First-principles data

r²SCAN+rVV10 predicts that strontium-doped Hf₀.₂₅Zr₀.₇₅O₂ in the polar Pca2_1 phase, Sr on 3.12% of cation sites with compensating V_O on 1.56% of O sites (stress-free, one quasi-random Zr24Hf7SrO63 cell) has a ⟨δ_polar⟩ of the anions from fluorite sites of 0.282 Å. r²SCAN+rVV10 predicts that cation–anion codoped Pca2₁ Hf₀.₅Zr₀.₅O₂ (Ga on 3.12% of cation sites, F on 1.56% of anion sites) (stress-free, one quasi-random Zr16Hf15GaO63F cell) has a ⟨δ_polar⟩ of the anions from fluorite sites of 0.275 Å. r²SCAN+rVV10 predicts that strontium-doped HfO₂ in the polar Pca2_1 phase, Sr on 6.25% of cation sites with compensating V_O on 3.12% of O sites ((001) film at 0% biaxial strain, one quasi-random Hf30Sr2O62 cell) has a ⟨δ_polar⟩ of the anions from fluorite sites of 0.278 Å.